Computed values

Crystal, Symmetry, Functional, Volume-normalized absorption cross section of a small nanosphere in water (400–700 nm) [μm²/μm³], Volume-normalized absorption cross section of a small nanosphere in water (700–1350 nm) [μm²/μm³]
Ga3Rh4Sc2, C2/m, r2SCAN, 14, 4.8
In4AsSe3, I4/mmm, r2SCAN+rVV10, 12, 16